## tetragonal ZnPtLaGe2 in P4/nmm, #129
r²SCAN results
Zn quadrupolar coupling constant CQ (absolute value): 10.3 MHz
frequency of the uppermost Zn NQR line: 3.10 MHz

## triclinic CoTi3Sn2P6O24 in P1, #1
HSE06 results
computed minimum direct band gap: 3.23 eV
computed energy gap including spin-orbit interaction: 3.22 eV

## K2UCl6 in P-1
r²SCAN+U shifted to the HSE06 gap results
absorption threshold for vertical transitions at α = 1 μm⁻¹: 4.74 eV
computed optical absorption onset relative to Eg: 1.50 eV
absorption threshold for vertical transitions at α = 10 μm⁻¹: 5.65 eV
direct contribution to the absorption coefficient at 589 nm: 0.00 per μm
theoretical maximum power conversion efficiency of a 0.5 μm thick solar cell from direct absorption: 0.2 %

## hexagonal PdCo7 in P-6m2, #187
r²SCAN results
interband contribution to ε2 at 3 eV: 14
interband contribution to ε2 at 5 eV: 5.6

## triclinic C18H20CuN4O6 in P-1, #2
r²SCAN+rVV10 results
average Bader volume per N atom: 13.8 Å^3
average Bader volume per H atom: 5.5 Å^3
average Bader volume per Cu atom: 11.6 Å^3
average Bader volume per C atom: 9.3 Å^3
average Bader volume per O atom: 15.8 Å^3

## orthorhombic FeScB2 in Pnma, #62
r²SCAN results
average net Bader charge per Sc atom: 1.57 e
average net Bader charge per Fe atom: 0.02 e
average net Bader charge per B atom: -0.80 e

## tetragonal PdAgCs2Br5 in P4/mmm, #123
r²SCAN+rVV10 results
average net Bader charge per Cs atom: 0.85 e
average net Bader charge per Ag atom: 0.56 e
average net Bader charge per Pd atom: 0.41 e
average net Bader charge per Br atom: -0.53 e

## Tl2USb2S6 in P-1
r²SCAN+rVV10 shifted to the HSE06 gap results
computed optical absorption onset relative to Eg: 0.17 eV
absorption threshold for vertical transitions at α = 10 μm⁻¹: 3.63 eV
direct contribution to the absorption coefficient at 589 nm: 0.00 per μm
theoretical maximum power conversion efficiency of a 0.5 μm thick solar cell from direct absorption: 9.0 %

## Nb3Se2S4 in P3m1
r²SCAN+rVV10 results
resistivity–mean free path product along the worst axis: 129 ×10⁻¹⁶ Ω m²
transport spin polarisation: 34 %

## cubic W2VTa in F-43m, #216
r²SCAN results
interband contribution to ε2 at 0.5 eV: 42
interband contribution to ε2 at 0.75 eV: 18
interband contribution to ε2 at 1 eV: 19
interband contribution to ε2 at 1.25 eV: 22
interband contribution to ε2 at 1.5 eV: 25
interband contribution to ε2 at 2 eV: 21

## GaTaF6 in Fm-3m
r²SCAN results
splitting of the top two valence bands: 2.57 eV

## monoclinic USrK2Te4 in P2/m, #10
r²SCAN+rVV10 results
magnetization M: 0.25 μB per atom

## orthorhombic PtRhNiHf in Pmmm, #47
r²SCAN results
Hf 5d electron count per atom (filled states): 3.0
EF-referenced center of mass of the occupied Hf 5d partial DOS: -3.38 eV
Ni 3d electron count per atom (filled states): 8.8
EF-referenced center of mass of the occupied Ni 3d partial DOS: -1.81 eV
Rh 4d electron count per atom (filled states): 8.3
EF-referenced center of mass of the occupied Rh 4d partial DOS: -2.74 eV

## monoclinic Al3Ir2Y2 in C2/m, #12
r²SCAN results
stiffness matrix element C11: 143 GPa
stiffness matrix element C12: 99.6 GPa
stiffness matrix element C13: 69.5 GPa
stiffness matrix element C22: 203 GPa
stiffness matrix element C23: 99.7 GPa
stiffness matrix element C33: 205 GPa

## cubic SnTa3 in Pm-3n, #223
r²SCAN results
interband contribution to ε2 at 0.5 eV: 54
interband contribution to ε2 at 0.75 eV: 41
interband contribution to ε2 at 1 eV: 24
interband contribution to ε2 at 1.25 eV: 23
interband contribution to ε2 at 1.5 eV: 28
interband contribution to ε2 at 2 eV: 27

## triclinic AgC3N2H6S in P-1, #2
r²SCAN+rVV10 results
average Bader volume per Ag atom: 21.3 Å^3
average Bader volume per C atom: 8.6 Å^3
average Bader volume per N atom: 15.8 Å^3
average Bader volume per H atom: 5.3 Å^3
average Bader volume per S atom: 26.5 Å^3

## orthorhombic IrMgP in Pnma, #62
r²SCAN results
interband contribution to ε2 at 0.5 eV: 25
interband contribution to ε2 at 0.75 eV: 15
interband contribution to ε2 at 1 eV: 16
interband contribution to ε2 at 1.25 eV: 19
interband contribution to ε2 at 1.5 eV: 20
interband contribution to ε2 at 2 eV: 14

## monoclinic Tl5AsSe in P2_1/m, #11
r²SCAN+rVV10 results
NN Tl–As separation: 2.94 angstrom
NN Tl–Se separation: 2.98 angstrom

## AgOCN in P21/m
GW (G₀W₀@r²SCAN) results
computed band-gap energy: 5.21 eV

## AuCu3-type Pd3Sc
r²SCAN results
average net Bader charge per Sc atom: 1.66 e
average net Bader charge per Pd atom: -0.55 e

## monoclinic Cr2MnSe4 in C2/m, #12
r²SCAN results
energy offset ΔE to the next same-spin valence band: 0.21 eV

## cubic GaZn4Ag in F-43m, #216
r²SCAN results
Ga 4p electron count per atom (filled states): 3.0
EF-referenced center of mass of the occupied Ga 4p partial DOS: -3.81 eV

## triclinic C16H12O10 in P-1, #2
r²SCAN+SOC results
Eg (r2SCAN+SOC): 2.89 eV

## Ag3Bi3TiS8 in R-3m
r²SCAN results
average net Bader charge per Ag atom: 0.52 e
average net Bader charge per Bi atom: 1.34 e
average net Bader charge per Ti atom: 1.89 e
average net Bader charge per S atom: -0.94 e